| Compound | Space group | System | Method | Remark | Result |
|---|---|---|---|---|---|
| YGaI | #164 | - | rVV10 | - | volume 29 Å3/atom |
| AgH₄WNS₄ | #82 | P-on-N substitution, 1 in 4 | N12 | doubtful: it includes the strain energy of another functional's geometry | substitutional energy 2.3 eV |